[HSE] Fe4Co3, (001) film, approx. thickness: 10 Å, orientation: {100} (parent cubic basis), substitution: Ru for outermost Fe: average DOS within approximately ±0.2 eV of the Fermi level = 0.509 states/eV per atom, spin polarisation near the Fermi level = -55.69 %, largest atomic spin magnetic moment = 3.288 Bohr magnetons
[r²SCAN] tetragonal Fe2Ir9Ni (P4/mmm, tetragonal), neutral antisite nickel on the iron sublattice, cell size N_atoms = 48: average displacement of first-nearest-neighbor atoms away from the defect site = 0.006 Å, maximum host-atom displacement = 0.050 Å
[DFT-LDA] monoclinic Hf2ZrV2Se10 (C2/m, monoclinic) (remark: doubtful: it includes the strain energy of another functional's geometry): formation enthalpy = -1.06 eV per atom
[GGA-PBEsol] GeSiCSn (Cm), Al substituting for Ge (site 1 of 3), 1 in 6: average DOS within approximately ±0.4 eV of the Fermi level = 0.148 states/eV per atom
[GGA-PBEsol] orthorhombic Ru3CuAl4 (Pmmm, orthorhombic), neutral antisite aluminum on the ruthenium sublattice (8-fold site), 32-atom host supercell, chemical potentials taken from the elemental phases: defect formation energy = 1.17 eV
[WC] monoclinic InTaO4 (indium tantalate) (C2/m, monoclinic), hafnium substituting for tantalum, substituted fraction x = 1/6: net spin magnetization integrated over the cell = 1 Bohr magnetons, largest atomic spin magnetic moment = 0.671 Bohr magnetons
[r²SCAN] monoclinic Y6P5As (0 1 0) surface (C2/m, monoclinic), 11.9 Å thick layer: surface formation energy = 1.62 J m⁻²
[DFT-LDA] hexagonal Zr3Ti3GaSb2 (P-62m, hexagonal), neutral antimony self-interstitial, cell size N_atoms = 27: average DOS within approximately ±0.4 eV of the Fermi level = 0.748 states/eV per atom